Simulation summary

Nb$_3$C$_2$ (R$\bar{3}$m, rhombohedral) | r2SCAN+rVV10 | spin polarisation of the current, negative for the minority spin 0.00 % | root-mean-square Fermi velocity 6.27 10⁵ m/s | lowest plasma frequency of any direction 4.78 eV | resistivity times mean free path 12.3 10⁻¹⁶ Ω m² | resistivity times mean free path, along the best axis 10.4 10⁻¹⁶ Ω m² | resistivity times mean free path, along the worst axis 13.5 10⁻¹⁶ Ω m²
NdOSe (Cmce, orthorhombic) | HSE (remark: 4f levels left out) | calculated band gap 1.21 eV